First-principles data

intermetallic Ba5Pd2 (100) surface [C2/c] by DFT (r2SCAN) -> electron work function 2.3 eV